DFT results

We ran vdW-DF3-opt2 on ordered KBr0.5I0.5 in No. 123 and found that its bulk modulus is 15 GPa.

We ran PBEsol on Ba2SrNb3O9 in No. 65 and found that its energy of formation is -3.0 eV/atom.

When Mn3WO6 in No. 148 is calculated with HSEsol (remark: not the ground state), the onset of strong absorption (10 per μm) is 2.596 eV, the reflectance at 589 nm is 19.84 %, the refractive index at 589 nm is 2.606, the extinction coefficient at 589 nm is 0.000, the refractive index at 193 nm is 2.331 and the extinction coefficient at 193 nm is 1.027.

We ran MS-PBEl on SnMoSeTe3 in No. 187 (remark: doubtful: it includes the strain energy of another functional's geometry) and found that its energy of formation is -0.1 eV/atom.

We ran LDA on HgZn3SSe3 in Cm (remark: doubtful: it includes the strain energy of another functional's geometry) and found that its energy of formation is -0.5 eV/atom.

When cubic NaTaO3 is calculated with TASK (remark: doubtful), the mean electron mass is 0.44 m_e.

When Cd4SSe2Te in No. 160 is calculated with LDA, the volume is 22 Å³/atom.

When FeGaAl in I4mm is calculated with MGGAC, the computed band gap is 0.6 eV.

When InGa2AlAs4 in No. 6 is calculated with PBE0@PBE, the computed band gap is 1.6 eV.

We ran HISS on Zr2CoPtCu2In2 in P-4m2 (on the lattice of Zr2CoPtCu2Al2) and found that its computed band gap is 0.0 eV.

When ordered Y2Se0.5Te2.5 in No. 12 is calculated with r2SCAN, the bulk modulus is 34 GPa.

We ran r2SCAN+D3(BJ) on C22H32O4 in No. 2 and found that its mean electron mass is 1.01 m_e.